DFT results

compound & system & functional & remark & defect level (+1/-1) above E$_{V}$ of 4H-SiC [eV] & thermodynamic charge-transition level ε(+1/-1) below the conduction-band minimum of 4H-SiC [eV] & (+1/-1) charge transition level above the VBM of amorphous SiO$_{2}$ [eV] & conduction band minimum of amorphous SiO$_{2}$ minus the (+1/-1) charge transition level [eV] \\
\hline
interstitial H near the interface of SiO2 on the polar faces of 4H-SiC (model 3) & 2.3 Å into the 4H-SiC from interface 2, the C face, (000-1), of 4H-SiC against SiO2, bonded to 1 C at charge +1, bonded to 3 Si at charge -1 & DFT-HSE06 & one site in one model; its depth differs with its charge; this method missed its lab check & 2.11 & 1.03 & 4.78 & 2.70 \\